First-principles data

crystal, symmetry, system, method, remark, "orbital MR (B ⊥ I, Bλ = 100 T nm, three-axis average) [%]", "orbital MR (B ⊥ I, Bλ = 1000 T nm, three-axis average) [%]", "longitudinal orbital MR (three-axis average, field × mean free path = 100 T nm) [%]", "longitudinal orbital MR (three-axis average, field × mean free path = 1000 T nm) [%]"
Nb3Ni2Si, Fd-3m, r2SCAN structure, LAK + Boltzmann transport with a constant mean free path, not checked against measurements, 5.8, 100, 3.5, 36
hexagonal MgNi₆Si₆, No. 191, relaxed using the r2SCAN functional, HSE06 + Boltzmann transport with a constant mean free path, not checked against measurements, 2.0, 49, 1.1, 19
tetragonal PdTl₂, No. 140, relaxed using the r2SCAN functional, PBEsol + Boltzmann transport with a constant mean free path, not checked against measurements, 3.0, 86, 1.4, 27
triclinic Lu₄B₃C₄, No. 2, r2SCAN-optimized geometry with lattice parameters a < b < c, LAK + Boltzmann transport with a constant mean free path, not checked against measurements, 1.0, 41, 0.56, 18